Simulation summary

Within ωB97M-V//ωB97X-D3(BJ), gaseous MoCl5(OSiMe3) (name: pentachloro(trimethylsiloxo)molybdenum) is found to have a change in the anion's energy on relaxing from the neutral's geometry of -0.30 eV. Within ωB97M-V//ωB97X-D3(BJ), gaseous V(NtBu)F3 (name: (tert-butylimido)trifluorovanadium) is found to have a change in the anion's energy on relaxing from the neutral's geometry of -0.84 eV. gaseous Mo(CO)5(PH3) (name: pentacarbonyl(phosphine)molybdenum) was studied in ωB97M-V//ωB97X-D3(BJ), where its change in the anion's energy on relaxing from the neutral's geometry (the anion is in loosely held pieces) equals -0.36 eV.